First-principles data

Compound & Space group & Functional & Result \\
\hline
Fe1 Ga2 Mn1 Ru4 & P4/mmm & DFT (r2SCAN) & Ga 4s electron count per atom (filled states) 1.1; occupied Ga 4s band center relative to the Fermi level -7.37 eV; Ga 4p electron count per atom (filled states) 2.3; occupied Ga 4p band center relative to the Fermi level -3.76 eV \\
Au3 Mg2 Sc1 & P4/mmm & DFT (r2SCAN) & Sc 3d electron count per atom (filled states) 1.9; occupied Sc 3d band center relative to the Fermi level -2.55 eV; Au 5d electron count per atom (filled states) 9.7; occupied Au 5d band center relative to the Fermi level -5.11 eV \\
rock-salt SnP & Fm-3m & DFT (r2SCAN) & Sn 5s electron count per atom (filled states) 1.5; occupied Sn 5s band center relative to the Fermi level -7.00 eV; Sn 5p electron count per atom (filled states) 2.1; P 3p electron count per atom (filled states) 3.7; occupied P 3p band center relative to the Fermi level -3.57 eV \\
Cu1 Ru1 Zn6 & Cmmm & DFT (r2SCAN) & Ru 4d electron count per atom (filled states) 8.1; occupied Ru 4d band center relative to the Fermi level -2.17 eV; Cu 3d electron count per atom (filled states) 9.8; occupied Cu 3d band center relative to the Fermi level -3.52 eV; Zn 3d electron count per atom (filled states) 10; occupied Zn 3d band center relative to the Fermi level -7.82 eV \\
Ag1 Br8 Mn2 Rb1 & P$\bar{3}$ & r²SCAN+U+rVV10 & Rb 4p electron count per atom (filled states) 6.0; occupied Rb 4p band center relative to the Fermi level -9.62 eV; Ag 4d electron count per atom (filled states) 9.6; occupied Ag 4d band center relative to the Fermi level -3.88 eV; Mn 3d electron count per atom (filled states) 5.2; occupied Mn 3d band center relative to the Fermi level -3.30 eV \\
I7 Te1 Y3 & P3m1 & r²SCAN+rVV10 & Y 4d electron count per atom (filled states) 1.8; Te 5s electron count per atom (filled states) 1.8; Te 5s-band center vs. VBM (occupied states) -9.37 eV; Te 5p electron count per atom (filled states) 4.5; Te 5p-band center vs. VBM (occupied states) -0.78 eV; I 5p electron count per atom (filled states) 5.3 \\
Cl6 In2 Li1 Np1 & C2/m & r²SCAN+U & Cl 3p electron count per atom (filled states) 5.5; Cl 3p-band center vs. VBM (occupied states) -3.26 eV \\
TaNbFe2 & Fm-3m & DFT (r2SCAN) & Ta 5d electron count per atom (filled states) 4.0; occupied Ta 5d band center relative to the Fermi level -2.67 eV; Nb 4d electron count per atom (filled states) 4.3; occupied Nb 4d band center relative to the Fermi level -2.71 eV; Fe 3d electron count per atom (filled states) 6.8; occupied Fe 3d band center relative to the Fermi level -2.17 eV \\
C5 Ti8 & R$\bar{3}$m & DFT (r2SCAN) & Ti 3d electron count per atom (filled states) 2.8; occupied Ti 3d band center relative to the Fermi level -2.45 eV; C 2p electron count per atom (filled states) 3.4; occupied C 2p band center relative to the Fermi level -3.53 eV \\
Ag1 Bi1 F6 Zn1 & P$\bar{3}$1c & DFT (r2SCAN) & Zn 3d electron count per atom (filled states) 10; Zn 3d-band center vs. VBM (occupied states) -4.41 eV; F 2p electron count per atom (filled states) 5.7; F 2p-band center vs. VBM (occupied states) -4.02 eV \\
Br5 Cl1 K2 Mo1 & C2 & r²SCAN+U+rVV10 & Cl 3p electron count per atom (filled states) 5.4; Cl 3p-band center vs. VBM (occupied states) -2.35 eV \\
N1 Sc3 Si1 & Pm$\bar{3}$m & DFT (r2SCAN) & Sc 3d electron count per atom (filled states) 1.8; occupied Sc 3d band center relative to the Fermi level -2.69 eV; Si 3p electron count per atom (filled states) 3.4; occupied Si 3p band center relative to the Fermi level -3.04 eV; N 2p electron count per atom (filled states) 4.2; occupied N 2p band center relative to the Fermi level -4.90 eV \\
Cu1 Ga2 Ti1 & P4/mmm & DFT (r2SCAN) & Ti 3d electron count per atom (filled states) 3.1; occupied Ti 3d band center relative to the Fermi level -1.75 eV; Cu 3d electron count per atom (filled states) 9.7; occupied Cu 3d band center relative to the Fermi level -3.25 eV; Ga 4s electron count per atom (filled states) 1.1; occupied Ga 4s band center relative to the Fermi level -6.87 eV \\
Cd1 Cl4 In1 Na1 & P2$_{1}$/m & r²SCAN+rVV10 & Cd 4d electron count per atom (filled states) 10; Cd 4d-band center vs. VBM (occupied states) -7.69 eV; In 5s electron count per atom (filled states) 1.9; In 5s-band center vs. VBM (occupied states) -1.82 eV; In 5p electron count per atom (filled states) 0.7; Cl 3p electron count per atom (filled states) 5.6 \\
Au2 Cu1 Pd2 & C2/m & DFT (r2SCAN) & Pd 4d electron count per atom (filled states) 9.4; occupied Pd 4d band center relative to the Fermi level -2.28 eV; Cu 3d electron count per atom (filled states) 9.8; occupied Cu 3d band center relative to the Fermi level -2.06 eV; Au 5d electron count per atom (filled states) 9.7; occupied Au 5d band center relative to the Fermi level -4.26 eV \\
KCd(NO2)3 & R3 & DFT (r2SCAN) & K 3p electron count per atom (filled states) 6.0; K 3p-band center vs. VBM (occupied states) -12.61 eV; Cd 4d electron count per atom (filled states) 10; Cd 4d-band center vs. VBM (occupied states) -6.88 eV; N 2p electron count per atom (filled states) 2.6; N 2p-band center vs. VBM (occupied states) -6.76 eV \\
Al1 Pd4 Ti1 & C2/m & DFT (r2SCAN) & Ti 3d electron count per atom (filled states) 2.7; occupied Ti 3d band center relative to the Fermi level -2.68 eV; Pd 4d electron count per atom (filled states) 9.3; occupied Pd 4d band center relative to the Fermi level -3.39 eV; Al 3p electron count per atom (filled states) 2.2; occupied Al 3p band center relative to the Fermi level -3.82 eV \\
Na1 S4 Sb1 Tl2 & Pmn2$_{1}$ & r²SCAN+rVV10 & Tl 6s electron count per atom (filled states) 1.8; Tl 6s-band center vs. VBM (occupied states) -4.07 eV; Tl 6p electron count per atom (filled states) 1.0; Sb 5s electron count per atom (filled states) 1.3; Sb 5s-band center vs. VBM (occupied states) -10.76 eV; Sb 5p electron count per atom (filled states) 2.5 \\
C1 Cr1 Ga1 Nb1 & P$\bar{3}$m1 & DFT (r2SCAN) & Ga 4p electron count per atom (filled states) 2.2; occupied Ga 4p band center relative to the Fermi level -2.98 eV; C 2p electron count per atom (filled states) 3.2; occupied C 2p band center relative to the Fermi level -4.51 eV \\
Mg1 Pt6 Ta1 & P4/mmm & DFT (r2SCAN) & Ta 5d electron count per atom (filled states) 3.8; occupied Ta 5d band center relative to the Fermi level -4.10 eV; Pt 5d electron count per atom (filled states) 9.0; occupied Pt 5d band center relative to the Fermi level -3.66 eV \\
Al2 Ge4 La3 & C2/m & DFT (r2SCAN) & La 5d electron count per atom (filled states) 2.2; occupied La 5d band center relative to the Fermi level -2.31 eV; La 4f electron count per atom (filled states) 0.2; occupied La 4f band center relative to the Fermi level -1.67 eV; Al 3p electron count per atom (filled states) 2.0; occupied Al 3p band center relative to the Fermi level -3.50 eV \\
Ga1 Rh1 Ta1 & P$\bar{6}$m2 & DFT (r2SCAN) & Ta 5d electron count per atom (filled states) 3.9; occupied Ta 5d band center relative to the Fermi level -2.55 eV; Rh 4d electron count per atom (filled states) 8.2; occupied Rh 4d band center relative to the Fermi level -3.04 eV; Ga 4s electron count per atom (filled states) 1.1; occupied Ga 4s band center relative to the Fermi level -7.26 eV \\
Pt4 Sb1 Sn3 Sr2 & P$\bar{4}$m2 & DFT (r2SCAN) & Pt 5d electron count per atom (filled states) 9.2; occupied Pt 5d band center relative to the Fermi level -3.49 eV; Sn 5s electron count per atom (filled states) 1.5; occupied Sn 5s band center relative to the Fermi level -7.79 eV; Sn 5p electron count per atom (filled states) 2.9; occupied Sn 5p band center relative to the Fermi level -3.39 eV \\
ScRhIr6 & Fm-3m & DFT (r2SCAN) & Sc 3d electron count per atom (filled states) 2.0; occupied Sc 3d band center relative to the Fermi level -3.35 eV; Rh 4d electron count per atom (filled states) 8.1; occupied Rh 4d band center relative to the Fermi level -3.56 eV; Ir 5d electron count per atom (filled states) 7.9; occupied Ir 5d band center relative to the Fermi level -3.44 eV \\